DFT results

Crystal & Symmetry & Case & Functional & Remark & log10 of the vacancy-to-host-atom ratio at which half of the fluorine is trapped at 100 °C & log10 of the vacancy-to-host-atom ratio at which half of the fluorine is trapped at 400 °C & log10 of the vacancy-to-host-atom ratio at which half of the fluorine is trapped at 800 °C \\
\hline
Al$_3$Ti & I4/mmm, No. 139 & F bound to the Al vacancy, minimum-energy site among the crystallographically distinct Al positions & r2SCAN+rVV10 on rescaled r2SCAN geometries & not checked against measurements & -25.6 & -14.5 & -9.4 \\
HfN & Fm$\bar{3}$m, No. 225 & F bound to the N vacancy & PBEsol on rescaled r2SCAN geometries & not checked against measurements & -37.6 & -21.5 & -14.1 \\
TiSi$_2$ & Cmcm, No. 63 & F bound to the Si vacancy, minimum-energy site among the crystallographically distinct Si positions & PBEsol on rescaled r2SCAN geometries & not checked against measurements & -34.4 & -19.3 & -12.3 \\
Ni$_2$Si & Pnma, No. 62 & F bound to the Si vacancy & PBEsol on rescaled r2SCAN geometries & not checked against measurements & -30.8 & -17.6 & -11.6 \\
TiAl & P4/mmm & F trapped at a vacancy of Al & r²SCAN & not checked against measurements; run without spin, though r2SCAN would give the crystal moments & -27.6 & -15.5 & -9.9 \\
IrO$_2$ & P4$_2$/mnm, No. 136 & F bound to the O vacancy & r²SCAN & not checked against measurements & -73.6 & -40.8 & -25.6 \\
Al$_3$Nb & I4/mmm, No. 139 & F bound to the Nb vacancy & RPBE on rescaled r2SCAN geometries & not checked against measurements & -33.3 & -18.9 & -12.3 \\
Rh & Fm-3m & F trapped at a vacancy & r²SCAN & not checked against measurements & -46.5 & -26.7 & -17.6 \\
AlCo & Pm$\bar{3}$m, No. 221 & F bound to the Al vacancy & RPBE on rescaled r2SCAN geometries & not checked against measurements; run without spin, though r2SCAN would give the crystal moments; run without spin, though it lies lower with spin & -34.7 & -19.9 & -13.1 \\
AlRh & Pm$\bar{3}$m, No. 221 & F bound to the Al vacancy & PBEsol on rescaled r2SCAN geometries & not checked against measurements & -24.8 & -14.2 & -9.3 \\
Ti2N & P42/mnm & F trapped at a vacancy of Ti & r²SCAN & not checked against measurements & -18.0 & -10.2 & -6.5 \\
TiN & Fm$\bar{3}$m, No. 225 & F bound to the Ti vacancy & PBEsol on rescaled r2SCAN geometries & not checked against measurements & -28.9 & -16.6 & -10.9 \\
RuSi & Pm-3m & F trapped at a vacancy of Si & PBEsol on rescaled r2SCAN geometries & not checked against measurements & -42.6 & -23.8 & -15.0 \\
Ni$_3$Si & Pm$\bar{3}$m, No. 221 & F bound to the Ni vacancy & PBEsol on rescaled r2SCAN geometries & not checked against measurements & -33.2 & -18.9 & -12.3 \\
Al$_2$Au & Fm$\bar{3}$m, No. 225 & F bound to the Al vacancy & PBEsol on rescaled r2SCAN geometries & not checked against measurements; it has a very soft mode at the vacancy, so its vibrations are rough & -12.5 & -7.1 & -4.5 \\
Ru2Al3 & I4/mmm & F trapped at a vacancy of Al, the lowest of the inequivalent Al sites & RPBE on rescaled r2SCAN geometries & not checked against measurements & -22.9 & -12.9 & -8.3 \\